1. the reaction BH3* + Cl* → BH2* + HCl* on Rh(111) precovered with 6.0 Cl per nm², 1.01 nm² cell: harmonic transition-state theory on optB88-vdW//rev-vdW-DF2 (remark: the same calculation in rev-vdW-DF2 missed its lab check on clean surfaces' barriers; the barrier may be too high, as the path starts above the reactants' lowest state; the layer rearranges into a higher form than its reference, and a lower one may exist; only an estimate, as no saddle converged) log10 of the forward rate constant in s⁻¹ (200 °C, per site at unit coverages) 1.2, log10 of the forward rate constant in s⁻¹ (300 °C, per site at unit coverages) 3.3, log10 of the forward rate constant in s⁻¹ (400 °C, per site at unit coverages) 4.8, log10 of the backward rate constant in s⁻¹ (300 °C, per site at unit coverages) 5.3
2. TiI3(ads) → TiI2(ads) + I(ads) on Ti5Si3(0001) with mixed Si/Ti termination: harmonic transition-state theory on optB88-vdW//rev-vdW-DF2 (remark: the same calculation in rev-vdW-DF2 missed its lab check on barriers; the saddle is mainly another motion than the bond's breaking) log10 of the forward rate constant in s⁻¹ (200 °C) 11.7, log10 of the forward rate constant in s⁻¹ (300 °C) 11.8, log10 of the forward rate constant in s⁻¹ (400 °C) 11.9
3. on Ru(0001), the step Ru(CH3NC(CH3)NCH2)(a) → Ru(a) + CH3NC(CH3)NCH2(a): harmonic transition-state theory on RPBE//rev-vdW-DF2 log10 of the forward rate constant in s⁻¹ (200 °C) 3.5, log10 of the forward rate constant in s⁻¹ (300 °C) 5.1, log10 of the forward rate constant in s⁻¹ (400 °C) 6.2, log10 of the backward rate constant in s⁻¹ (300 °C, per site at unit coverages) 5.1
4. fragmentation of surface-bound CH3CH into surface-bound CH3 and CH on the (001) face of beta-Mo2N terminated by molybdenum and nitrogen: harmonic transition-state theory on rev-vdW-DF2 (remark: this method missed its lab check on barriers) log10 of the forward rate constant in s⁻¹ (200 °C) 6.6, log10 of the forward rate constant in s⁻¹ (300 °C) 7.7, log10 of the forward rate constant in s⁻¹ (400 °C) 8.6, log10 of the backward rate constant in s⁻¹ (300 °C, per site at unit coverages) 2.0
5. CHCHCHCHCH* → CHCHCHCCH* + H* on Cu(111): harmonic transition-state theory on optB88-vdW//rev-vdW-DF2 (remark: the same calculation in rev-vdW-DF2 missed its lab check on barriers; the barrier may be too low, as DFT didn't follow the whole path) log10 of the forward rate constant in s⁻¹ (200 °C) 1.1, log10 of the forward rate constant in s⁻¹ (300 °C) 3.3, log10 of the forward rate constant in s⁻¹ (400 °C) 4.9, log10 of the backward rate constant in s⁻¹ (300 °C, per site at unit coverages) 5.7
6. PtF6* dissociation to PtF5* + F* on Si-terminated PtSi(011) (cell axes ordered b < a < c): harmonic transition-state theory on rev-vdW-DF2 (remark: this method missed its lab check on barriers; it probably has a faster way to split; further bonds break past the saddle) log10 of the forward rate constant in s⁻¹ (200 °C) 12.8, log10 of the forward rate constant in s⁻¹ (300 °C) 12.8, log10 of the forward rate constant in s⁻¹ (400 °C) 12.9, log10 of the backward rate constant in s⁻¹ (300 °C, per site at unit coverages) -9.8, log10 of the reaction probability per collision from the gas (300 °C) 0.0
7. the reaction CH3NCH* → CH3NC* + H* on Si-terminated C49-TiSi2(021) (axes a < c < b): harmonic transition-state theory on rev-vdW-DF2 (remark: this method missed its lab check on barriers) log10 of the forward rate constant in s⁻¹ (200 °C) 6.9, log10 of the forward rate constant in s⁻¹ (300 °C) 7.9, log10 of the forward rate constant in s⁻¹ (400 °C) 8.6, log10 of the backward rate constant in s⁻¹ (300 °C, per site at unit coverages) 9.4
8. CH3CH2C(O)CHCCC* → CH3CHC(O)CHCCC* + H* on Ir(211): harmonic transition-state theory on rev-vdW-DF2 (remark: this method missed its lab check on barriers) log10 of the forward rate constant in s⁻¹ (200 °C) 6.6, log10 of the forward rate constant in s⁻¹ (300 °C) 7.6, log10 of the forward rate constant in s⁻¹ (400 °C) 8.3, log10 of the backward rate constant in s⁻¹ (300 °C, per site at unit coverages) 2.7
9. the reaction Ti(N(CH3)2)3(NH2)(Cp)* → Ti(HN(CH3)2)(N(CH3)2)2Cp(NH)* on N/Ti-terminated TiN(100): harmonic transition-state theory on optB88-vdW//rev-vdW-DF2 (remark: the same calculation in rev-vdW-DF2 missed its lab check on barriers; further bonds break past the saddle) log10 of the forward rate constant in s⁻¹ (200 °C) 3.2, log10 of the forward rate constant in s⁻¹ (300 °C) 5.4, log10 of the forward rate constant in s⁻¹ (400 °C) 6.9, log10 of the backward rate constant in s⁻¹ (300 °C) -3.4
10. loss of one Cl atom from adsorbed AlCl3 to the surface, forming AlCl2* and Cl*, on Al-terminated CuAl2(001) (θ phase): harmonic transition-state theory on rev-vdW-DF2 (remark: this method missed its lab check on barriers) log10 of the forward rate constant in s⁻¹ (200 °C) 10.0, log10 of the forward rate constant in s⁻¹ (300 °C) 10.5, log10 of the forward rate constant in s⁻¹ (400 °C) 10.9, log10 of the backward rate constant in s⁻¹ (300 °C, per site at unit coverages) 10.7, log10 of the reaction probability per collision from the gas (300 °C) 0.0
11. the reaction MoH2(EtCp)2* → MoH2(cyclo[C(CH2CH2)CHCHCHCH])(EtCp)* + H* on Mo(110): harmonic transition-state theory on RPBE//rev-vdW-DF2 (remark: it probably has a faster way to split) log10 of the forward rate constant in s⁻¹ (200 °C) 3.0, log10 of the forward rate constant in s⁻¹ (300 °C) 4.6, log10 of the forward rate constant in s⁻¹ (400 °C) 5.8, log10 of the backward rate constant in s⁻¹ (300 °C, per site at unit coverages) 3.0, log10 of the reaction probability per collision from the gas (300 °C) 0.0
12. SiH2Cl2(ads) → SiHCl2(ads) + H(ads) on CoSi(100) with mixed Co/Si termination: harmonic transition-state theory on optB88-vdW//rev-vdW-DF2 (remark: the same calculation in rev-vdW-DF2 missed its lab check on barriers; it probably has a faster way to split) log10 of the forward rate constant in s⁻¹ (200 °C) 10.3, log10 of the forward rate constant in s⁻¹ (300 °C) 10.8, log10 of the forward rate constant in s⁻¹ (400 °C) 11.2, log10 of the backward rate constant in s⁻¹ (300 °C, per site at unit coverages) 11.2, log10 of the reaction probability per collision from the gas (300 °C) 0.0
13. breakdown of P2 already adsorbed on mixed aluminum/rhodium-terminated RhAl(110) into 2 adsorbed phosphorus atoms: harmonic transition-state theory on rev-vdW-DF2 (remark: this method missed its lab check on barriers; an adsorbate's atoms are at most weakly bonded to each other) log10 of the forward rate constant in s⁻¹ (200 °C) 3.9, log10 of the forward rate constant in s⁻¹ (300 °C) 5.4, log10 of the forward rate constant in s⁻¹ (400 °C) 6.5
14. reaction step from WF5* and AlH3F* to WHF5* and AlH2F* on the W(110) facet: harmonic transition-state theory on RPBE//rev-vdW-DF2 (remark: only an estimate, as no saddle converged; further bonds break past the saddle) log10 of the forward rate constant in s⁻¹ (200 °C, per site at unit coverages) 1.1, log10 of the forward rate constant in s⁻¹ (300 °C, per site at unit coverages) 3.2, log10 of the forward rate constant in s⁻¹ (400 °C, per site at unit coverages) 4.6, log10 of the backward rate constant in s⁻¹ (300 °C, per site at unit coverages) 12.4
15. the reaction RuH(PF3)4* → Ru(PF3)4* + H* on Ru/Si-terminated CsCl-type RuSi(110): harmonic transition-state theory on rev-vdW-DF2 (remark: this method missed its lab check on barriers; only an estimate, as no saddle converged) log10 of the forward rate constant in s⁻¹ (200 °C) 7.9, log10 of the forward rate constant in s⁻¹ (300 °C) 8.8, log10 of the forward rate constant in s⁻¹ (400 °C) 9.4, log10 of the backward rate constant in s⁻¹ (300 °C, per site at unit coverages) 3.1
16. Cl loss from MoCl4* to give MoCl3* and Cl* on the Si-terminated (10-11) facet of hexagonal-phase MoSi2: harmonic transition-state theory on RPBE//rev-vdW-DF2 (remark: the surface itself rearranges; the barrier may be too low, as DFT didn't follow the whole path) log10 of the forward rate constant in s⁻¹ (200 °C) 10.6, log10 of the forward rate constant in s⁻¹ (300 °C) 10.9, log10 of the forward rate constant in s⁻¹ (400 °C) 11.1, log10 of the backward rate constant in s⁻¹ (300 °C, per site at unit coverages) 3.9, log10 of the reaction probability per collision from the gas (300 °C) -1.2
17. reaction Ta(N(CH3)2)* → Ta* + N(CH3)2* on N-terminated ε-TaN(10-11): harmonic transition-state theory on r2SCAN+rVV10//rev-vdW-DF2 (remark: the same calculation in rev-vdW-DF2 missed its lab check on barriers) log10 of the forward rate constant in s⁻¹ (200 °C) 0.0, log10 of the forward rate constant in s⁻¹ (300 °C) 2.0, log10 of the forward rate constant in s⁻¹ (400 °C) 3.5, log10 of the backward rate constant in s⁻¹ (300 °C, per site at unit coverages) 6.9
18. the reaction CH2CH* → CH2C* + H* on Al-terminated γ-TiAl(110): harmonic transition-state theory on optB88-vdW//rev-vdW-DF2 (remark: the same calculation in rev-vdW-DF2 missed its lab check on barriers) log10 of the forward rate constant in s⁻¹ (200 °C) 10.8, log10 of the forward rate constant in s⁻¹ (300 °C) 11.2, log10 of the forward rate constant in s⁻¹ (400 °C) 11.5, log10 of the backward rate constant in s⁻¹ (300 °C, per site at unit coverages) 5.8
19. the reaction CH3C(C)CH* → CH3CC* + CH* on Si-terminated Mo5Si3(110): harmonic transition-state theory on optB88-vdW//rev-vdW-DF2 (remark: the same calculation in rev-vdW-DF2 missed its lab check on barriers) log10 of the forward rate constant in s⁻¹ (200 °C) 4.7, log10 of the forward rate constant in s⁻¹ (300 °C) 6.1, log10 of the forward rate constant in s⁻¹ (400 °C) 7.1, log10 of the backward rate constant in s⁻¹ (300 °C, per site at unit coverages) 4.1
20. surface reaction NbI5* + H* → NbI4* + HI* on the Si-terminated NbSi2(10-12) surface: harmonic transition-state theory on optB88-vdW//rev-vdW-DF2 (remark: the same calculation in rev-vdW-DF2 missed its lab check on barriers; further bonds break past the saddle) log10 of the forward rate constant in s⁻¹ (200 °C, per site at unit coverages) -0.9, log10 of the forward rate constant in s⁻¹ (300 °C, per site at unit coverages) 1.6, log10 of the forward rate constant in s⁻¹ (400 °C, per site at unit coverages) 3.3
21. elementary step CHCHCCHCH* → CHCHCCH* + CH* on CoSi2(110) with mixed Co/Si termination: harmonic transition-state theory on optB88-vdW//rev-vdW-DF2 (remark: the same calculation in rev-vdW-DF2 missed its lab check on barriers) log10 of the forward rate constant in s⁻¹ (200 °C) -5.2, log10 of the forward rate constant in s⁻¹ (300 °C) -2.0, log10 of the forward rate constant in s⁻¹ (400 °C) 0.2, log10 of the backward rate constant in s⁻¹ (300 °C, per site at unit coverages) 4.7
22. cleavage of adsorbed cyclo[CH(SiCl3)CHCHCHCH] into adsorbed cyclopentadienyl and adsorbed SiCl3 on the Si-terminated Mo3Si(110) surface: harmonic transition-state theory on rev-vdW-DF2 (remark: this method missed its lab check on barriers) log10 of the forward rate constant in s⁻¹ (200 °C) 8.3, log10 of the forward rate constant in s⁻¹ (300 °C) 9.1, log10 of the forward rate constant in s⁻¹ (400 °C) 9.7, log10 of the backward rate constant in s⁻¹ (300 °C, per site at unit coverages) -1.8, log10 of the reaction probability per collision from the gas (300 °C) -2.4
23. the reaction TiBr4* → TiBr3* + Br* on Si-terminated TiSi(210) (axes b < c < a): harmonic transition-state theory on rev-vdW-DF2 (remark: this method missed its lab check on barriers) log10 of the forward rate constant in s⁻¹ (200 °C) 11.1, log10 of the forward rate constant in s⁻¹ (300 °C) 11.4, log10 of the forward rate constant in s⁻¹ (400 °C) 11.6, log10 of the backward rate constant in s⁻¹ (300 °C, per site at unit coverages) 8.7, log10 of the reaction probability per collision from the gas (300 °C) 0.0
24. reaction AlH(N(CH3)2)2* → Al(N(CH3)2)2* + H* on Al/Co-terminated CoAl(110): harmonic transition-state theory on rev-vdW-DF2 (remark: this method missed its lab check on barriers) log10 of the forward rate constant in s⁻¹ (200 °C) 13.0, log10 of the forward rate constant in s⁻¹ (300 °C) 13.1, log10 of the forward rate constant in s⁻¹ (400 °C) 13.1, log10 of the backward rate constant in s⁻¹ (300 °C, per site at unit coverages) 12.6, log10 of the reaction probability per collision from the gas (300 °C) 0.0